First-principles data

Calculations on CH3NCH2* on Si-terminated TiSi(210) (cell axes b < c < a) with detailed balance with unit sticking on RPBE//rev-vdW-DF2 (remark: the same calculation in rev-vdW-DF2 missed its lab check on binding energies) yield a base-10 logarithm of the desorption rate constant in s⁻¹ at 200 °C of 11.7, a base-10 logarithm of the desorption rate constant in s⁻¹ at 300 °C of 12.8 and a base-10 logarithm of the desorption rate constant in s⁻¹ at 400 °C of 13.5. With r2SCAN, we obtain for interstitial lithium (Li_i) diffusion in cubic yttrium oxide [Ia-3] (path: the lowest for long-range travel, charge +1) (remark: not checked against measurements) an Em of 0.83 eV, a ΔVm (> 0 if the migration barrier rises under compression) of -2.8 Å3, a slope of migration energy vs. tensile biaxial strain in the (001) plane of 26 meV/%, a lowest (signed) strain coefficient of the migration energy among orientations, under uniaxial tension along [110] of -3 meV/% and a highest change in migration barrier per unit tensile strain over all orientations, uniaxial stress along [110] of 23 meV/%. With ωB97M-V//ωB97X-D3(BJ), we obtain for the gas-phase dissociation Ge(OH)(dmap)⁺ → Ge(dmap) + OH⁺ (dmap: 1-dimethylamino-2-propoxo) (remark: not checked against measurements) a ΔE of dissociation at 0 K of 9.78 eV. With ωB97M-V/SMD//B3LYP-D4 with 12 explicit outer waters, we obtain for the aqueous-phase deprotonation step [MoOF(OH)2(H2O)2] → [MoOF(OH)3]⁻ + H2O + H⁺ (remark: this method missed its lab check; the method's mean absolute error on like measurements is 1.6 log units) a −log₁₀ Ka (T = 25 °C) of 7.2 and a ΔG°_rxn(25 °C) of 41.0 kJ mol⁻¹. With r2SCAN, we obtain for titanium at the lanthanum position in A-lanthanum oxide (lowest formation energy configuration for each q) (remark: not checked against measurements) a relaxation volume in charge state 0 of -4.1 Å3. With HISS, we obtain for the F dopant at the O site of amorphous In-Ga-O with cation ratio In:Ga = 1:5 (remark: a learned potential made the glass; not checked against measurements) a width (standard deviation) of the distribution over sites of V_O filling energies (from half a molecule of F2, charge going from 0 to +1, EF = E_CBM) of 0.43 eV and a width (standard deviation) of the distribution over sites of V_O filling energies (from half a molecule of F2, charge going from +2 to +1, EF = E_CBM) of 0.67 eV. With r²SCAN ΔSCF, we obtain for the nearest metal to an H on metal at interstitial H (charge -1) in a-InZnO (In:Zn = 2:1) (remark: not checked against measurements; a learned potential made the glass; without the cell's charged background, about 0.2 eV higher per unit of positive charge; most sites probably have a lower form) a mean shift in Zn 2p core-electron binding energy (ΔCEBE) across 4 sites where the atom is zinc, measured from that element's average in the defect-free film of -0.05 eV, a ΔEB(Zn 2p) relative to the Zn average in the defect-free film (minimum of 4 Zn sites) of -0.29 eV and a Zn 2p core-level binding energy shift relative to the Zn average in the defect-free film (maximum over 4 sites where the atom is Zn) of 0.16 eV. Calculations on the loss of one H atom from adsorbed SiH4 to the Ru(0001) surface, leaving SiH3* and H*, at a silicon precoverage of 11.8 atoms per nm² (slab cell with a surface area of 1.02 nm²) with harmonic transition-state theory on r²SCAN+rVV10//rev-vdW-DF2 (remark: the same calculation in rev-vdW-DF2 missed its lab check on clean surfaces' barriers; the surface itself rearranges; the layer rearranges into a lower form than its reference; the layer has a lower arrangement that the search missed) yield a base-10 logarithm of the per-site reverse rate constant in s⁻¹ at 300 °C and unit coverages of -3.6. Calculations on (H2)_i in amorphous In–Ga–Zn–O (In:Ga:Zn = 4:2:3) (EF = EC, H2 gas reference) with HSE06 (relaxed in HSE06) (remark: a learned potential made the glass; not checked against measurements) yield a spread (1σ) in formation energy over sites adjacent to voids for H2 that stays intact at charge 0 of 0.07 eV. With HSE06 on r²SCAN geometries, we obtain for an O atom (bonded to 2 In and 1 Ga; to 2 In, 1 Ga and 1 Zn without the defect; 2.10 Å from the defect) at interstitial H (charge +1; as a hydroxyl; nearest metals Zn at 2.5 Å, Ga at 2.6 Å, In at 2.6 Å, Zn at 2.9 Å and In at 3.1 Å) in a-InGaZnO4 obtained at a quenching rate of 270 K ps⁻¹ (remark: such values missed their lab check; a learned potential made the glass) a C_Q(¹⁷O) of 4.04 MHz. With ωB97M-V without VV10//ωB97X-D3(BJ), we obtain for gaseous TiF (name: titanium monofluoride) (remark: not checked against measurements) a mean static electronic polarizability volume α′ of 13.3 Å3. Calculations on the gas-phase ion-pair formation e⁻ + c-C3H6 → C3H5⁺ (SMILES [CH]1CC1) (rearranged) + H⁻ + e⁻ (parent molecule: cyclopropane) with ωB97M-V//ωB97X-D3(BJ) (remark: not checked against measurements) yield a thermochemical threshold Eth(0 K) of 10.64 eV. With r2SCAN, we obtain for the 36 Zn atoms in In-Ga-Zn oxide (amorphous, 1:1:2 metal atomic ratio) (quenched structure 5, no defects) (remark: not checked against measurements; a learned potential made the glass) a site-to-site standard deviation of the initial-state zinc 1s core-level shift of 0.31 eV, a lowest Zn 1s core-electron binding energy (CEBE) shift from the site average in the initial-state picture of -0.59 eV and a most positive initial-state Zn 1s chemical shift from the average binding energy of these zinc atoms of 0.72 eV. With r²SCAN+rVV10 on r²SCAN geometries, we obtain for (110) cleavage with H occupying interstitial sites on the fracture plane in cubic molybdenum (Mo) [Im-3m] (hydrogen sheet concentration 3.56/nm², equivalent to 1 in every 4 primitive planar cells, neutral supercell, split at an interlayer distance of 2.23 Å) (remark: not checked against measurements) a change in rigid work of separation per H atom relative to the pure crystal of -1.11 eV, a peak cohesive stress in unrelaxed cleavage, approximated by the stress at r2SCAN's peak-stress opening of 38.1 GPa and a relative change in maximum cleavage stress with respect to the pristine crystal, estimated at the separation where the r²SCAN traction peaks of -8.1 %. Calculations on rutile TiO2 with 2 Ti replaced by Al and 1 oxygen vacancy in a supercell of 8 formula units (most stable configuration found, (110)-oriented film, +1% in-plane biaxial strain, Cm symmetry, axes of the ideal rutile cell, a ≤ b) with PBEsol (remark: not checked against measurements; undoped rutile TiO2 comes out much too soft; includes local shifts around the defects) yield a mean Ti polar displacement along the a axis of 0.035 Å, a mean Ti polar displacement along the b axis of 0.035 Å, an average Ti polar off-centering along c of 0.066 Å and an ionic polarization P_ion (nominal charges) of 13.3 μC cm⁻². Calculations on W self-diffusion along the Σ19 (116)[1-10] symmetric tilt grain boundary in bcc W with r2SCAN (remark: this method missed its lab check) yield an energy barrier for tungsten-vacancy migration parallel to [1-10] of 1.08 eV, an energy barrier for tungsten-vacancy migration parallel to [33-1] of 1.28 eV and a W SIA migration energy along [1-10] of 1.34 eV.